With MACE-MPA-0 (machine-learned potential), we obtain for orthorhombic SrPbGe (strontium lead germanide) [No. 62] a θ_D from the mean sound velocity of 133.0 K. With PBEsol, we obtain for the (100) facet of tetragonal Ni-Au-Zn compound Ni2AuZn [No. 119] (film thickness 5.6 Å) a nearest-neighbor distance averaged over all atoms of 2.547 Å, a geometric slab thickness excluding atomic radii of 3.800 Å and a shortest interatomic distance of 2.514 Å.